Computed values

| Compound | Method | Remark | Result |
|---|---|---|---|
| a-(GeO₂)₀.₄₈(TeO₂)₀.₅₂ | r²SCAN+rVV10 | a learned potential made the glass | density 4.921 g/cm³; Young's modulus 50.1 GPa; mean coordination of the cations 4.19; mean bond length 1.865 Å; formation energy -1.38 eV/atom |
| a-(SiO₂)₀.₄₆₇(Bi₂O₃)₀.₁₉₈(PbO)₀.₃₃₅ | r²SCAN+rVV10 | a learned potential made the glass | density 6.456 g/cm³; Young's modulus 46.0 GPa; mean coordination of the cations 4.65; mean bond length 2.127 Å; formation energy -2.08 eV/atom |
| amorphous Co32Fe28B20P20 | r2SCAN meta-GGA | a learned potential made the glass | density 7.013 g/cm³; mean coordination 11.0; mean bond length 2.387 Å; formation energy -0.123 eV/atom |
| a-(HfO₂)₀.₆₆(MgO)₀.₃₀₉(Al₂O₃)₀.₀₃₁ | r²SCAN+rVV10 | a learned potential made the glass | density 7.758 g/cm³; Young's modulus 143 GPa; mean coordination of the cations 5.77; mean bond length 2.073 Å; formation energy -3.51 eV/atom |